First-principles data

- Zn$_3$TeO$_6$ (Ia$\bar{3}$): r2SCAN meta-GGA total magnetic moment per atom 0.00 μB per atom
- magnesium rhodium boride MgRhB (Fddd): r2SCAN meta-GGA total magnetic moment per atom 0.00 μB per atom
- KIn4(PF6)4Br (I4): r2SCAN meta-GGA total magnetic moment per atom 0.00 μB per atom
- InAlF4 (Ima2): PBE0 total magnetic moment per atom 0.00 μB per atom
- vanadium cobalt silicide V$_6$CoSi (Pm$\bar{3}$): r2SCAN meta-GGA total magnetic moment per atom 0.00 μB per atom
- sodium lithium titanium oxide NaLi$_2$Ti$_4$O$_8$ (P$\bar{4}$m2): r2SCAN meta-GGA total magnetic moment per atom 0.00 μB per atom
- vanadium oxide V$_3$O$_7$ (I4/mmm): r2SCAN meta-GGA (remark: the magnetic order is undecided) total magnetic moment per atom 0.10 μB per atom
- Cr$_3$SiB$_4$ (Pmmm): r2SCAN meta-GGA total magnetic moment per atom 0.00 μB per atom